With optB88-vdW//rev-vdW-DF2, we obtain for the formation of 2 SiH₃* from Si₂H₆* on the Si termination of HfSi(210) (cell axes ordered b < c < a) (remark: the same calculation in rev-vdW-DF2 missed its lab check) an Ea,app (from the gas-phase reactant) of -1.34 eV. Calculations on an O atom (bonded to 2 Ga and 1 Zn at 1.85 to 1.91 Å) in amorphous In-Ga-Zn-O (In:Ga:Zn = 1:2:1) (defect-free, quenched sample 6) with DFT-r2SCAN (remark: such values missed their lab check; a learned potential made the glass) yield a C_Q (e²qQ/h) of ¹⁷O of 4.87 MHz and an EFG asymmetry parameter η of 0.66. Calculations on Mg at the coincidence interface of Cu(111) with two sheets of 2H-MoS2 (most stable site, one solute atom per 1.04 nm², matched at 19:12 surface cells, rotated by 6.6°, MoS2 strained by -0.2% and -0.2%) with r²SCAN+rVV10 (remark: an idealized interface, with no sites tried inside the MoS2) yield a shortest Mg–Cu interatomic distance involving the solute of 2.57 Å, a shortest Mg–S interatomic distance involving the solute of 2.71 Å, a q_Bader of the Mg solute of 1.61 e and a V_Vor(Mg solute) of 13.5 Å3. Calculations on C11b MoSi₂ (114)[1-10] symmetric tilt grain boundary containing interstitial N (one solute atom per 0.81 nm²) with DFT-r2SCAN (remark: not checked against measurements; the host has moments that may be an artifact; the fracture surfaces are metastable) yield a Rice-Wang strengthening energy per solute atom (positive = strengthening, negative = embrittling), solute left at its as-cleaved site of -1.72 eV, a change in ideal work of separation per area, solute remaining where cleavage leaves it of -0.34 J/m² and a free surface segregation energy of an interstitial solute relative to bulk MoSi₂, solute left in place on cleaving (< 0 when bound) of -4.31 eV. With LAK with a full core hole on r²SCAN geometries, we obtain for an O atom (neighbours Ga at 1.86 Å (which has 4 O), Ga at 1.86 Å (4 O), Ga at 1.93 Å (4 O)) in amorphous form of Ga₂O₃ (defect-free, quenched sample 6, 1 eV broadening, energy scale calibrated to ZnO's measured peak) (remark: such values missed their lab check; a learned potential made the glass) an O K-edge XANES onset energy at σ = 0.25 Mb of 533.40 eV, a centroid energy of the O K-edge absorption spectrum between 528 and 548 eV of 538.75 eV, a X-ray absorption peak energy Ep (O K edge, 1st of 2 peaks) of 534.8 eV and an O K-edge absorption peak energy (2nd of 2 peaks) of 537.9 eV. Calculations on the gas-phase dissociative ionization e⁻ + VO(OEt)3 → V(OEt)3 + O⁺ + 2 e⁻ with r²SCAN-D4//ωB97X-D3(BJ) (remark: not checked against measurements) yield a thermochemical threshold Eth(0 K) of 20.52 eV. Calculations on an O atom (bonded to 3 Ga; 3.40 Å from the defect) at an O vacancy holding one H (charge -1; as H on metal; the missing O was bonded to 2 Ga and 1 Zn; nearest metals Ga at 1.6 Å, Zn at 1.8 Å, Ga at 3.1 Å, Zn at 3.4 Å and Ga at 3.5 Å) in amorphous Ga-Zn oxide (Ga:Zn = 2:1) with DFT-r2SCAN (remark: such values missed their lab check; a learned potential made the glass; metals trap two of the electrons) yield a C_Q (e²qQ/h) of ¹⁷O of 5.14 MHz and an EFG asymmetry parameter η of 0.55. Calculations on the Cl_O-F_O associate in baddeleyite (zirconia) (charge -1, spin 1/2, on the O site with 3 Zr at a mean 2.09 Å and the O site with 3 Zr at a mean 2.09 Å, about C1 symmetry, nucleus: Zr with 7 O at 2.06 to 2.29 Å, 3.26 Å from the atom with the most spin) with PBEsol on HSE06 geometries (remark: this charge is never the stable one) yield a local spin population from Voronoi analysis of 0.085 electrons. Calculations on the In_Ga-Li_Ga associate in wurtzite gallium nitride (charge -2, Cs symmetry, local vibrational mode: the 2nd highest of 9, mostly of atoms other than the defect's Li) with RPBE at r²SCAN's lattice (remark: may lie within the host's longitudinal optical band) yield a harmonic vibrational frequency of 738 cm⁻¹. Calculations on Ta₆₀Al₁₅N₂₅ with an amorphous structure (melt-quenched) with DFT-PBEsol (remark: a learned potential made the glass) yield a density of 13.2 g/cm³. Calculations on C on O's site with added H near the interface of amorphous HfO2 on amorphous InGaZnO4 (0.9 Å into the amorphous InGaZnO4 from interface 1) with DFT-HSE06 (remark: one site in one model) yield a total spin magnetic moment (q = +2) of 1 μB and a Hirshfeld spin moment of the C atom carrying the most spin, charge state +2 of 0.41 μB. With DD-RSH-CAM, we obtain for Bi_Mg in sellaite (magnesium fluoride) a lowest thermodynamically stable charge state of -5 e. With HSE06 on r²SCAN geometries, we obtain for an In atom (bonded to 5 O at 2.05 to 2.47 Å) in amorphous In-Zn oxide (In:Zn = 5:1) (defect-free, quenched sample 7) (remark: such values missed their lab check, which had only other elements; a learned potential made the glass) a C_Q(¹¹⁵In) of 269 MHz. Calculations on the Lu–Ta pair (neutral atoms, isolated) (lowest electronic state found) with scalar-relativistic r²SCAN yield a highest occupied molecular orbital (HOMO) energy at r = 1.5 Å of -3.33 eV, a highest occupied molecular orbital (HOMO) energy at r = 1.6 Å of -3.22 eV, a highest occupied molecular orbital (HOMO) energy at r = 1.8 Å of -2.93 eV, a highest occupied molecular orbital (HOMO) energy at r = 2 Å of -3.41 eV and a highest occupied molecular orbital (HOMO) energy at r = 2.2 Å of -3.37 eV. With ωB97M-V//r²SCAN+rVV10, we obtain for adsorbed Si₂Cl₆ on clean AlN(10-10) (coverage 1.08 per nm², reacted: split into Si2Cl4 (on Al and N) and 2 × Cl (on Al), 2 Si-Cl bonds opened) (remark: not checked against measurements; other products may be lower) a ΔE_ads, reactive, from the gas phase (exothermic < 0) of -6.72 eV. With harmonic transition-state theory on optB88-vdW//rev-vdW-DF2, we obtain for the reaction SiF2I* → SiFI* + F* on Si/Ti-terminated Ti5Si3(0001) (remark: the same calculation in rev-vdW-DF2 missed its lab check on barriers; the program warned about an electronic state; the barrier may be too low, as DFT didn't follow the whole path) a log10 kf(200 °C) in s⁻¹ of 7.8, a log10 kf(300 °C) in s⁻¹ of 8.7, a log10 kf(400 °C) in s⁻¹ of 9.3 and a log10(k_rev/s⁻¹) at 300 °C, per site at unit coverages of -0.6. With harmonic transition-state theory on RPBE//rev-vdW-DF2, we obtain for CH₃CH₂OH* dissociation to CH₂CH₂OH* and H* on the Ir(111) surface with 1.9 preadsorbed EtCp ligands per nm² (1.61 nm² cell) a log10 kf(200 °C) in s⁻¹ of -2.9, a log10 kf(300 °C) in s⁻¹ of -0.5, a log10 kf(400 °C) in s⁻¹ of 1.2 and a log10(k_rev/s⁻¹) at 300 °C, per site at unit coverages of 2.9. Calculations on an O atom (bonded to 2 In, 1 Ga and 1 Zn; 3.17 Å from the defect) at interstitial H (charge -1; as H on metal; nearest metals Zn at 1.9 Å, Ga at 2.0 Å, In at 2.1 Å, In at 3.1 Å and In at 3.1 Å) in amorphous In-Ga-Zn-O (In:Ga:Zn = 10:1:1) with HSE06 on r²SCAN geometries (remark: such values missed their lab check; a learned potential made the glass; usually not the lowest form at this charge) yield a C_Q (e²qQ/h) of ¹⁷O of 4.33 MHz. With HISS, we obtain for F_O in hafnium silicate (I4₁/amd) (net spin 1 μB at charge 0 and 0 μB at charge -1) (remark: one charge is never the lowest (negative U); such barriers missed their lab check, and real ones can be far lower) an Eb,n (classical, CC diagram, q = 0 before capture) of 0.05 eV, a Marcus-theory energy barrier to electron capture, initial charge 0 of 0.04 eV and an Eb (Marcus), hole capture, q = -1 of 1.46 eV. Calculations on the etch step (*O)SiF3 + HCl(g) + H2O(g) → *OH + H2O(g) + SiClF3(g) (HCl breaking the last Si-O back bond, with H2O as the proton's relay; once the site has reacted with 2 HF) on a-SiO₂ with 4.1 OH/nm² (at a site where one Si atom starts bonded to F at 1.56, F at 1.57, F at 1.57, O at 1.60 Å, 1.45 nm² cell) with r²SCAN+rVV10 (remark: one patch of a glass that a learned potential made; one site of one small amorphous model; the surface is metastable, as it has a lower form) yield a ZPVE correction to the activation barrier from the adsorbed state of 0.04 eV, a zero-point energy correction to the transition-state energy, relative to the separated reactants of 0.22 eV and a ZPVE correction to ΔE_rxn (separated products relative to separated reactants) of 0.11 eV. With HSE06 ΔSCF, we obtain for an O atom (bonded to 1 P at 1.60 Å and 1 Ge at 1.75 Å with an angle of 141°; bonded to the added P; 3.5 Å into the amorphous GeO2 from the interface) at a Ge dangling bond (backed by three O) with P in place of the Ge (charge 0; 5.1 Å into the amorphous GeO2 from the interface) in a stack of nitrided GeO₂ film on the Ge(001) substrate (remark: atoms' shifts narrowly missed their lab check; one small model of the interface) an O 1s binding energy shift relative to the average inside the defect-free amorphous GeO₂ of -0.05 eV. Calculations on the dissociation of Si₃H₈* into SiH₃SiH₂* and SiH₃* on the Si-terminated Mo₃Si(110) slab precovered by N(CH₃)₂ at 3.7 per nm² (1.35 nm² cell) with harmonic transition-state theory on RPBE//rev-vdW-DF2 (remark: the layer rearranges into a higher form than its reference, and a lower one may exist; the search may have missed a lower arrangement of the layer) yield a log10 γ (reaction probability per gas-phase collision with the surface, no blocking by the layer, 300 °C) of -9.3. With DFT-r2SCAN, we obtain for a vanadium-for-In substitution in zincblende indium arsenide (neutral, 2 unpaired electrons) (remark: the host's gap nearly or wholly closes in this functional) a radial force constant kr between V and each of its 4 nearest As neighbours of 5.7 eV/Å². Calculations on perovskite SrTiO3 with 1 Ca for Sr and 1 Hf for Ti in 8 formula units (one quasi-random cell, stress-free, space group P1, pseudocubic axes a ≤ b ≤ c) with DFT (LDA) (remark: not checked against measurements; the perovskite cell's tilts and polarity may come from its cation order; the cell is polar, so this may be a frozen ferroelectric's response; omits the quantum motion that keeps real SrTiO3 non-polar; includes local shifts around the defects) yield an ionic contribution to the polarization based on formal charges of 11.5 μC cm⁻². Calculations on a shorted PbTiO₃-based FeCAP (P4mm phase, (001) orientation) with Cu(001) electrodes (16 cation planes thick, ending in TiO2 below and PbO above, fcc Cu strained to fit the film, abrupt single-domain model, polarized toward the top interface) with RPBE on r²SCAN+rVV10 geometries (remark: not checked against measurements; the electrode is strained by up to 8.7%; a band edge is near the Fermi level in r2SCAN+rVV10, so carriers may spill into the film) yield an electric field across the film thickness (negative when opposing the polarisation) of -2.3 MV/cm. Calculations on an In atom (bonded to 5 O; 3.67 Å from the defect) at an O vacancy (charge 0; the missing O was bonded to 1 In and 2 Ga; nearest metals Ga at 1.4 Å, In at 1.7 Å, Ga at 2.6 Å, Ga at 3.5 Å and Ga at 3.5 Å) in non-crystalline In-Ga oxide of metal composition In:Ga = 1:5 with HSE06 on r²SCAN geometries (remark: such values missed their lab check, which had only other elements; a learned potential made the glass; includes a lasting rearrangement of the glass) yield a C_Q(¹¹⁵In) of 169 MHz. With transition-state theory on r²SCAN+rVV10, we obtain for one NO molecule in porous organosilicate glass (SiCOH) with a CH3:Si ratio of 2:3 (Si₂₇C₁₈O₄₅H₅₄ model) (remark: not checked against measurements; the glass is a bond-switching model; the search can miss sites where the gas takes an electron or reacts; uncertain by an order of magnitude or more; a real film may be far more permeable; in some cells the top is approximate, as no saddle converged, or a lower path may be missing) a 5-cell median of log₁₀ permeability at 25 °C in the dilute limit, with permeability in mol·m/(m²·s·Pa) of -11.5, a 5-cell median of log₁₀ permeability at 200 °C in the dilute limit, with permeability in mol·m/(m²·s·Pa) of -12.0 and a 5-cell median of log₁₀ permeability at 400 °C in the dilute limit, with permeability in mol·m/(m²·s·Pa) of -12.2. With PBEsol ΔSCF on r²SCAN+rVV10 geometries, we obtain for a Cl atom (bonded to Zr, and to Ge of the surface) of intact adsorbed ZrCl4 on bare Ge(100) in the p(2×2) buckled-dimer reconstruction (coverage 0.78 per nm²) (remark: not checked against measurements) a Cl 2p3/2 core-level shift (CLS) from the line of Cl bound to Zr in gas-phase ZrCl₄ of -2.06 eV. With DFT-r2SCAN, we obtain for titanium trialuminide (I4/mmm) (D022 structure, in tension along [100], other stresses relaxed) a length of the most stretched Ti–Al bond at 0% tensile strain of 2.869 Å, a length of the most stretched Ti–Al bond at 1% tensile strain of 2.880 Å, a length of the most stretched Ti–Al bond at 2.5% tensile strain of 2.898 Å, a length of the most stretched Ti–Al bond at 5% tensile strain of 2.930 Å, a length of the most stretched Ti–Al bond at 7.5% tensile strain of 2.966 Å and a length of the most stretched Ti–Al bond at 10% tensile strain of 3.004 Å. Calculations on migration of the I interstitial in platinum dialuminide (Fm-3m) (at rest I takes a site of Pt and pushes that atom out) with RPBE + harmonic transition-state theory on rescaled r²SCAN geometries and vibrations (remark: not checked against measurements; the lowest interstitial has a host atom off its site, which may take a high barrier to reach; in the undisturbed crystal it would dissolve less, bind to vacancies much more strongly and perhaps move faster) yield a base-10 logarithm of the diffusivity D (m²/s) at 100 °C of -36.7, a base-10 logarithm of the diffusivity D (m²/s) at 400 °C of -23.1, a base-10 logarithm of the diffusivity D (m²/s) at 800 °C of -16.9, a diffusion activation energy Q (from the slope of the Arrhenius plot at 400 °C) of 2.25 eV and a log₁₀[D₀/(m² s⁻¹)] at 400 °C of -6.3. Calculations on an α-In2Se3-type monolayer of AlGaSe2Te (Se-Al-Te-Ga-Se from the bottom) (the polar form is the one with its fourfold metal below, in a form with sixfold metals and the middle anion off-centre, on the polar form's lattice) with DFT-PBEsol (remark: not checked against measurements; rough, as the gap is nearly or fully closed; the gap closes away from the polar form, so it's sensitive to the k-mesh; the polar form is unstable) yield a total-energy difference E − E(polar) of -238.44 meV per 5-atom cell. Calculations on interstitial H in amorphous In-Ga-Zn oxide (In:Ga:Zn = 1:1:2) (162-atom sample no. 8) with HISS + transition-state theory with r²SCAN prefactors (remark: a learned potential made the glass; the activation energy is too high, to judge by measurements) yield a log₁₀(D₀ / cm² s⁻¹) for charge state +1, 100–400 °C of -1.5.